Task: estimate the r2SCAN result for Cr substituting for Hf in monoclinic HfO2 [#14].
Answer: local moment on the Cr atom (charge 0, in its PAW sphere) 1.94 μB, local moment on the Cr atom (charge -1, in its PAW sphere) 2.66 μB and local moment on the Cr atom (charge -2, in its PAW sphere) 3.31 μB

Q: What does HSE06 (relaxed in HSE06) give for interstitial O2 in a-InGaZnO4 (averaged over sites neighbouring voids) (remark: a learned potential made the glass; not checked against measurements, and a related check on crystals missed)?
A: The transition level below conduction band (0/-2) is 0.63 eV and the transition level below conduction band (0/-1) is 0.79 eV.

Q: What does transition-state theory on r2SCAN+rVV10 give for the reaction RuO4 → RuO3* + O* at a full inhibitor layer of hexanethiol (bound by HexSH → C6H13S* + ½ H2; 5.7 per nm²) on bare Ru(0001) (1.57 nm² cell, gas at 10 Pa) (remark: not checked against measurements; each molecule is taken to wait as the bound ion; from a constrained structure, not a true saddle; other bonds change too; the adsorbed precursor is ionized, so this holds only at about one per cell; the inhibitors move aside, over an unknown barrier; the top may be a constrained point on the way into the layer; with estimated vibrations)?
A: The log10 of the net rate per site in s⁻¹, ignoring competing reactions (150 °C) is 0.6, the log10 of the net rate per site in s⁻¹, ignoring competing reactions (250 °C) is 1.4 and the log10 of the net rate per site in s⁻¹, ignoring competing reactions (350 °C) is 1.3.

Task: estimate the ωB97M-V//r2SCAN+rVV10 result for bis(ethylcyclopentadienyl)ruthenium adsorbed on a full inhibitor layer of acetylacetone (enol) (bound by Hacac → C5H7O2* + H*; 0.7 per nm²) on amorphous SiO2 with 4.1 OH per 100 Å² of surface (1.45 nm² of surface per supercell) (remark: not checked against measurements; one patch of a glass that a learned potential made; the slab has a lower form).
Answer: molecular adsorption energy (negative if bound) -1.12 eV

Task: estimate the transition-state theory on optB88-vdW//r2SCAN+rVV10 result for the reaction [C4H11N]* + HfCl4 → [C4H11N]·HfCl4* at a full inhibitor layer of butylamine (bound by BuNH2 → C4H11N*; 1.7 per nm²) on amorphous Si3N4 with surface densities of 4.3 NH2 and 4.3 NH per nm² (1.16 nm² supercell, gas pressure 10 Pa) (remark: not checked against measurements; an unconfirmed saddle; its edge-sharing tetrahedra may be unusually reactive; one patch of a glass that a learned potential made; the reference layer relaxed to a lower form; the slab has a lower form; with estimated vibrations).
Answer: log10 of the rate constant of the reaction from the adsorbed state in s⁻¹ (250 °C) -1.4

Q: What does rev-vdW-DF2 give for the reaction Mo(PhMe)* → Mo(cyclo[C(CH2)CHCHCHCHCH])* + H* on Mo(110) (remark: this method puts whole depositions too far uphill)?
A: The reaction energy (each species adsorbed separately) is -0.74 eV.

Q: What does HSE06-D3(BJ)//r2SCAN+rVV10 give for the etch step (*Si)Ge(OH)3 + HF(g) → *SiH + GeF(OH)3(g) (HF breaking the last Ge-Si back bond) on H-terminated Si(111) (one H per surface Si atom) (simulation box with 1.15 nm² in-plane area) (remark: not checked against measurements)?
A: The adsorption energy before reaction (negative if bound) is -0.56 eV, the reaction energy (from the separated reactants to the separated products) is 0.17 eV, the reaction energy (from the separated reactants to the adsorbed products, before desorption) is -0.13 eV and the desorption energy of the gaseous product is 0.31 eV.